Simulation summary

compound	space group	case	method	remark	mean electron effective mass [m_e]	lab value
Cs2MgSnS4	I-42m	-	PBEsol	-	0.38	-
trigonal Ga3AlSe2S2	P3m1	+2.4% uniaxial strain along [1-100], other dimensions held	rev-vdW-DF2	-	0.16	-
tetragonal CS2	P4_2/mnm	at 2 GPa	HSE06+D3	-	0.88	-
rhombohedral CdZn6Se7	R3m	+1.5% biaxial strain in the (0001) plane, other dimensions held	r2SCAN+D3(BJ)	-	0.12	-
monoclinic C2N2O6S2	C2/c	-	TASK	doubtful	6.31	-
BeTe	F-43m	+0.8% biaxial strain in the (111) plane	r2SCAN	-	0.36	-
monoclinic C7H8N4Te	P2_1	-	r2SCAN+D3(BJ)	doubtful: the cell isn't fully relaxed	4.61	-
rhombohedral Al3VO7	R3m	-	HSE06	doubtful	5.22	-
monoclinic LiSbO2	P2_1/m	-	r2SCAN+D3(BJ)	-	1.09	-
trigonal CsMnBiCl6	P312	-	r2SCAN	-	1.26	-
rhombohedral Ag3SnF7	R3m	-	r2SCAN	-	0.47	-
rhombohedral CdS	R3m	-3% uniaxial strain along [1-100]	PBEsol	-	0.12	unstrained CdS (P63mc): electron mass = 0.2 m_e (at Γ)
rhombohedral BeHgZn2Se4	R3m	-	r2SCAN	-	0.11	-
monoclinic FeNb2S6	Cm	-0.8% uniaxial strain along [010]	r2SCAN+rVV10	doubtful	0.98	-
monoclinic Sr2LuAsO6	C2/m	-	r2SCAN	-	0.41	-
rhombohedral Y3ScO6	R-3	-	TASK	-	1.69	-
TiSi2O6	C2	+3.6% shear strain between [001] and [010]	rSCAN	doubtful	6.72	-
orthorhombic Ag3InAl2Se6	I2_12_12_1	-	PBEsol	-	0.09	-
cubic Cs2InBiBr6	Fm-3m	-	r2SCAN	-	0.16	-
trigonal UBi2O6	P-3m1	+2% biaxial strain in the (0001) plane	mTASK	-	3.51	-
cubic SiCl4	I-43m	at 2 GPa	rVV10	-	0.75	-
monoclinic K2H2Te	C2/c	-	HSE06	-	0.47	-
monoclinic PbGeAl2F10	C2	-	PBEsol	-	1.65	-
monoclinic AlNbO4	-	+0.8% uniaxial strain along [010]	AM05	-	1.24	-
monoclinic Rb3TaSeTe3	Cm	Cm order with 47% unlike pairs	PBEsol	-	0.97	-
monoclinic RbAg2AuSe2	C2/m	-	r2SCAN	-	0.38	-
rhombohedral NaCl3	R-3m	+0.5% uniaxial strain along [1-100]	vdW-DF-cx	-	0.72	-
KAuCdS2	P2/c	+0.5% uniaxial strain along [100]	PBEsol	-	0.41	-
Bi4SiSe8	F-43m	-	r2SCAN	-	0.25	-
PbHgSSe	P3m1	-	HSE06	-	0.19	-
higher manganese silicide Mn4Si7	-	+1.6% uniaxial strain along [001], other dimensions held	HISS	-	1.19	-
tetragonal Cs2SrF4	I4/mmm	-	vdW-DF	-	0.48	-